Compound; Symmetry; System; Method; Remark; Solution energy (against bulk Ru) [eV]
Ta; P42/mnm; interstitial Ru; optB86b-vdW on r2SCAN geometries; not checked against measurements; 2.04